DFT results

SiO2 on Si(001) (model 3), Si atom (bonded to 1 H at 1.46 Å, 1 O at 1.64 Å and 2 Si at 2.33 to 2.35 Å; 0.7 Å into the Si from the interface) in a stack | PBEsol ΔSCF on HSE06 geometries (remark: atoms' shifts narrowly missed their lab check; one small model of the interface; the frozen core made Si's shifts 12% too large in test molecules) | Si 2p XPS peak shift towards higher binding energy from the average position inside the elemental silicon: 0.83 eV | initial-state Si 2p core-level shift with respect to the average line position in the Si interior: 0.23 eV | final-state (relaxation) component of the Si 2p chemical shift referenced to the mean peak position inside the silicon: 0.60 eV